Calculated properties

* strontium calcium cadmium telluride (SrCa₄CdTe₆) in #12: HSE06 lowest optical-branch frequency at the BZ center (negative for an imaginary mode) 34.11 1/cm
* strontium gallium hydride (SrGa₂H₆) in #160, fixed RaGa₂H₆ cell: rVV10 lowest optical-branch frequency at the BZ center (negative for an imaginary mode) -469.5 1/cm
* ordered WGe₀.₅Si₁.₅ in #5: PBEsol lowest optical-branch frequency at the BZ center (negative for an imaginary mode) 135.2 1/cm
* FeAl in Imma, +3% biaxial strain in the (001) plane, other dimensions held: r2SCAN lowest optical-branch frequency at the BZ center (negative for an imaginary mode) 45.94 1/cm
* magnesium vanadium oxide (MgVO₃) in #63, -0.8% equibiaxial strain in (100): PET-OMat-S (machine-learned potential) lowest optical-branch frequency at the BZ center (negative for an imaginary mode) 82.07 1/cm
* magnesium cadmium mercury selenide (MgCd₄Hg₃Se₈) in #156: r2SCAN lowest optical-branch frequency at the BZ center (negative for an imaginary mode) 14.23 1/cm, average lattice thermal conductivity at 300 K 1.255 W m-1 K-1, in-plane (⊥ c) lattice thermal conductivity at 300 K 1.462 W m-1 K-1, c-axis phonon thermal conductivity κph at T = 300 K 0.842 W m-1 K-1, Tr(κL)/3 at 300 K with zero isotopic mass variance 1.268 W m-1 K-1
* HgZnSeTe in #9: PBEsol lowest optical-branch frequency at the BZ center (negative for an imaginary mode) 28.83 1/cm
* Mg₆SO₃Se₂ in #1, at a pressure of 3 GPa: r2SCAN lowest optical-branch frequency at the BZ center (negative for an imaginary mode) 75.28 1/cm, ⟨ε∞⟩ 4.240, n_avg (long-wavelength limit, mean over directions) 2.059
* CaGeTe₂ in #166, at a pressure of 1 GPa: r2SCAN lowest optical-branch frequency at the BZ center (negative for an imaginary mode) 53.17 1/cm, ⟨ε∞⟩ 12.09, n_avg (long-wavelength limit, mean over directions) 3.476
* zirconium titanium vanadium silicide (ZrTiV₂Si₂) in #99, fixed ZrTiTa₂Si₂ cell: PET-MAD-S 1.6 (machine-learned potential) lowest optical-branch frequency at the BZ center (negative for an imaginary mode) 131.9 1/cm
* vanadium silicide (VSi₂) in #70, -1% equibiaxial strain in (100): PBEsol lowest optical-branch frequency at the BZ center (negative for an imaginary mode) 200.7 1/cm
* Sc₂ZnIn intermetallic in #123, shear strain of +2.25% between the [100] and [001] directions: SevenNet-l3i5 (machine-learned potential) lowest optical-branch frequency at the BZ center (negative for an imaginary mode) 78.52 1/cm
* YSeO₃F in #11, +0.75% uniaxial deformation along [100]: r2SCAN+D3(BJ)-ATM lowest optical-branch frequency at the BZ center (negative for an imaginary mode) 48.61 1/cm, ⟨ε∞⟩ 2.828, n_avg (long-wavelength limit, mean over directions) 1.682
* Cd₅S₂SeTe₂ in #160: PBEsol lowest optical-branch frequency at the BZ center (negative for an imaginary mode) 21.95 1/cm
* InGa₅B₂Sb₈ in #160: r2SCAN lowest optical-branch frequency at the BZ center (negative for an imaginary mode) 25.09 1/cm
* IrRhZnAl in F-43m: r2SCAN lowest optical-branch frequency at the BZ center (negative for an imaginary mode) 180.8 1/cm
* GaB₃As₃Sb in #156: PBEsol lowest optical-branch frequency at the BZ center (negative for an imaginary mode) 60.29 1/cm
* rubidium cesium telluride (RbCsTe) in #129: PBEsol+D3 lowest optical-branch frequency at the BZ center (negative for an imaginary mode) 26.32 1/cm
* Pb₃Sn₃S₄Se₂ in #156: PBEsol lowest optical-branch frequency at the BZ center (negative for an imaginary mode) 30.52 1/cm
* thallium scandium telluride (TlScTe₂) in #160: LDA lowest optical-branch frequency at the BZ center (negative for an imaginary mode) 50.60 1/cm
* CuSnBi intermetallic in #186, at a pressure of 2 GPa: PET-MAD-S 1.6 (machine-learned potential) lowest optical-branch frequency at the BZ center (negative for an imaginary mode) 38.65 1/cm
* AgZn₂BO₄ in #121: r2SCAN lowest optical-branch frequency at the BZ center (negative for an imaginary mode) 83.36 1/cm
* Ga4Te3Se in P3m1, +2.25% shear strain between [0001] and [11-20]: rVV10 lowest optical-branch frequency at the BZ center (negative for an imaginary mode) 16.10 1/cm
* Ta5Sn in Cmmm: MACE-MPA-0 (machine-learned potential) lowest optical-branch frequency at the BZ center (negative for an imaginary mode) 55.39 1/cm